First-principles data

| formula | symmetry | case | functional | remark | result |
|---|---|---|---|---|---|
| Sr₂PbB₃P₃O₁₅ | C2, No. 5 | uniaxially strained by +1% along [100] | HSEsol | - | calculated smallest direct gap 6.726 eV |
| RbGeCl₃ | Pmn2₁, No. 31 | - | WC | - | electron effective mass 0.83 electron masses |
| CsAgCdSe₂ | I4̄m2, No. 119 | lattice fixed to that of CsAgCdTe₂ | G0W0+BSE | - | median energy of the optical transitions 4.822 eV |
| Ag₂HfS₂Se | C2/m, No. 12 | - | PET-OMAD-S (machine-learned potential) | without LO-TO splitting | highest zone-center phonon 334 cm⁻¹ |
| Ba₃Ga₄Ge₂ | C2/m, No. 12 | +1.5% (001) biaxial strain, out-of-plane dimension fixed | BEEF-vdW | - | density of states within about 0.2 eV of the Fermi level 0.436 states/eV per atom |
| LiIrS₂ | P3̄m1, No. 164 | - | r²SCAN+D3(BJ) | - | hole mass (harmonic mean over directions) 0.737 m_e |
| KCdFBrCl | P1, No. 1 | - | HSE | doubtful: it includes the strain energy of another functional's geometry | energy relative to the Pm order with 57% unlike pairs 0.155 meV/atom |
| AgGaSe₂O₈ | C2/m, No. 12 | uniaxially strained by +3.6% along [001] | HSE12s | - | calculated band gap 3.81 eV |